Simulation summary

Bi2ZnMnO6 [R3, No. 146] was studied in r2SCAN+U, where its rms displacement of Bi along c at 298 K equals 0.076 Å, its square root of the mean-square displacement (MSD) of Bi along an axis normal to c at 298 K equals 0.086 Å, its rms displacement of Zn along c at 298 K equals 0.086 Å, its square root of the mean-square displacement (MSD) of Zn along an axis normal to c at 298 K equals 0.081 Å, its rms displacement of Mn along c at 298 K equals 0.066 Å and its square root of the mean-square displacement (MSD) of Mn along an axis normal to c at 298 K equals 0.065 Å. Zn3Se2S [Cc, No. 9] was studied in r2SCAN, where its root-mean-square displacement of sulfur atoms along a at 298 K equals 0.092 Å, its RMS atomic displacement (S, b axis, 298 K) equals 0.092 Å and its rms displacement of S along c at 298 K equals 0.092 Å. Within r2SCAN+rVV10, Ag2In2Te3Se [C2, No. 5] is found to have a root-mean-square displacement of tellurium atoms along a at 298 K of 0.147 Å, an RMS atomic displacement (Te, b axis, 298 K) of 0.140 Å, an rms displacement of Te along c at 298 K of 0.135 Å, a root-mean-square displacement of selenium atoms along a at 298 K of 0.129 Å, an RMS atomic displacement (Se, b axis, 298 K) of 0.135 Å and an rms displacement of Se along c at 298 K of 0.141 Å. Within r2SCAN, PdF4 (palladium tetrafluoride) [Fdd2, No. 43] is found to have a root-mean-square displacement of palladium atoms along a at 298 K of 0.082 Å, an RMS atomic displacement (Pd, b axis, 298 K) of 0.080 Å, an rms displacement of Pd along c at 298 K of 0.096 Å, a root-mean-square displacement of fluorine atoms along a at 298 K of 0.126 Å, an RMS atomic displacement (F, b axis, 298 K) of 0.123 Å and an rms displacement of F along c at 298 K of 0.118 Å. CuAuF6 [P21/c] was studied in r2SCAN, where its root-mean-square displacement of copper atoms along a at 298 K equals 0.080 Å, its RMS atomic displacement (Cu, b axis, 298 K) equals 0.078 Å, its rms displacement of Cu along c at 298 K equals 0.081 Å, its root-mean-square displacement of gold atoms along a at 298 K equals 0.077 Å, its RMS atomic displacement (Au, b axis, 298 K) equals 0.076 Å and its rms displacement of Au along c at 298 K equals 0.078 Å. Within r2SCAN+U, MgCoPdO4 [Imma, No. 74] is found to have a root-mean-square displacement of palladium atoms along a at 298 K of 0.058 Å, an RMS atomic displacement (Pd, b axis, 298 K) of 0.053 Å, an rms displacement of Pd along c at 298 K of 0.058 Å, a root-mean-square displacement of oxygen atoms along a at 298 K of 0.077 Å, an RMS atomic displacement (O, b axis, 298 K) of 0.072 Å and an rms displacement of O along c at 298 K of 0.077 Å. Within r2SCAN, Cu3MnSe2S2 [C2, No. 5] is found to have a root-mean-square displacement of selenium atoms along a at 298 K of 0.123 Å, an RMS atomic displacement (Se, b axis, 298 K) of 0.123 Å, an rms displacement of Se along c at 298 K of 0.122 Å, a root-mean-square displacement of sulfur atoms along a at 298 K of 0.126 Å, an RMS atomic displacement (S, b axis, 298 K) of 0.125 Å and an rms displacement of S along c at 298 K of 0.125 Å. Within r2SCAN, Na3Eu(CO3)3 [Ama2, No. 40] is found to have a root-mean-square displacement of sodium atoms along a at 298 K of 0.136 Å, an RMS atomic displacement (Na, b axis, 298 K) of 0.104 Å, an rms displacement of Na along c at 298 K of 0.132 Å, a root-mean-square displacement of europium atoms along a at 298 K of 0.079 Å, an RMS atomic displacement (Eu, b axis, 298 K) of 0.073 Å and an rms displacement of Eu along c at 298 K of 0.080 Å. Mg2InMoO6 [P1, No. 1] was studied in r2SCAN+U, where its root-mean-square displacement of molybdenum atoms along a at 298 K equals 0.057 Å, its RMS atomic displacement (Mo, b axis, 298 K) equals 0.056 Å, its rms displacement of Mo along c at 298 K equals 0.057 Å, its root-mean-square displacement of oxygen atoms along a at 298 K equals 0.072 Å, its RMS atomic displacement (O, b axis, 298 K) equals 0.074 Å and its rms displacement of O along c at 298 K equals 0.077 Å. Within r2SCAN+rVV10, HgCd2Se3 [Cc] is found to have a root-mean-square displacement of mercury atoms along a at 298 K of 0.195 Å, an RMS atomic displacement (Hg, b axis, 298 K) of 0.198 Å, an rms displacement of Hg along c at 298 K of 0.199 Å, a root-mean-square displacement of cadmium atoms along a at 298 K of 0.159 Å, an RMS atomic displacement (Cd, b axis, 298 K) of 0.156 Å and an rms displacement of Cd along c at 298 K of 0.159 Å. Li2Ti6O13 (lithium hexatitanate) [C2/m, No. 12] was studied in r2SCAN, where its root-mean-square displacement of oxygen atoms along a at 298 K equals 0.082 Å, its RMS atomic displacement (O, b axis, 298 K) equals 0.093 Å and its rms displacement of O along c at 298 K equals 0.081 Å. Within r2SCAN+rVV10, InAl4Sb5 [Imm2] is found to have a root-mean-square displacement of indium atoms along a at 298 K of 0.121 Å, an RMS atomic displacement (In, b axis, 298 K) of 0.114 Å, an rms displacement of In along c at 298 K of 0.118 Å, a root-mean-square displacement of aluminum atoms along a at 298 K of 0.109 Å, an RMS atomic displacement (Al, b axis, 298 K) of 0.106 Å and an rms displacement of Al along c at 298 K of 0.109 Å. Within r2SCAN+rVV10, CrTeS [P3m1, No. 156] is found to have an rms displacement of Cr along c at 298 K of 0.103 Å, a square root of the mean-square displacement (MSD) of Cr along an axis normal to c at 298 K of 0.089 Å, an rms displacement of Te along c at 298 K of 0.100 Å, a square root of the mean-square displacement (MSD) of Te along an axis normal to c at 298 K of 0.102 Å, an rms displacement of S along c at 298 K of 0.112 Å and a square root of the mean-square displacement (MSD) of S along an axis normal to c at 298 K of 0.087 Å. Within r2SCAN, BaCu(SeO3)2 [C2/c] is found to have a root-mean-square displacement of selenium atoms along a at 298 K of 0.123 Å, an RMS atomic displacement (Se, b axis, 298 K) of 0.103 Å, an rms displacement of Se along c at 298 K of 0.101 Å, a root-mean-square displacement of oxygen atoms along a at 298 K of 0.164 Å, an RMS atomic displacement (O, b axis, 298 K) of 0.128 Å and an rms displacement of O along c at 298 K of 0.119 Å. ZnInGaSeS3 [P1, No. 1] was studied in r2SCAN, where its root-mean-square displacement of gallium atoms along a at 298 K equals 0.109 Å, its RMS atomic displacement (Ga, b axis, 298 K) equals 0.108 Å, its rms displacement of Ga along c at 298 K equals 0.098 Å, its root-mean-square displacement of selenium atoms along a at 298 K equals 0.105 Å, its RMS atomic displacement (Se, b axis, 298 K) equals 0.100 Å and its rms displacement of Se along c at 298 K equals 0.110 Å. Ba3B2N4 (barium nitridoborate) [P212121, No. 19] was studied in r2SCAN, where its root-mean-square displacement of nitrogen atoms along a at 298 K equals 0.125 Å, its RMS atomic displacement (N, b axis, 298 K) equals 0.110 Å and its rms displacement of N along c at 298 K equals 0.132 Å.